DFT results

Q: What does r²SCAN+rVV10 give for a Cl atom (bonded to 2 Hf of the surface) of reacted WCl6 (split into Cl5W (on Hf and O) and Cl (on Hf)) on HfO₂(-111) (monoclinic, clean surface) (coverage = 0.76/nm2) (remark: other products may be lower)?
A: The min. Cl-Hf bond length (to surface) is 2.54 angstrom, the longest Cl–Hf bond length to the surface is 2.65 angstrom and the vertical position with respect to the top non-H surface atom prior to adsorption is 0.6 angstrom.